Computed values

Task: estimate the r2SCAN result for Ca₃MgN₂Sb₂Zn₂ (Pm).
Answer: formation energy per atom -0.8 eV/atom

Task: estimate the OFR2 result for MnP-type IrSi (Pnma) (+1.5% uniaxial strain along [010]).
Answer: computed bandgap 0.0 eV

Task: estimate the PET-OMat-S (machine-learned potential) result for niccolite (AsNi) (remark: without LO-TO splitting).
Answer: maximum zone-center phonon frequency (no LO-TO splitting) 272 1/cm

Task: estimate the PBEsol result for CaF₅Ti (C2/m) (at the lattice parameters of CaCrF₅) (remark: doubtful: it relaxed to a cell whose proportions differ from the given one's by over 8%).
Answer: density of states within about 0.4 eV of the Fermi energy 0.522 states/eV per atom and largest on-site spin moment 0.582 Bohr magnetons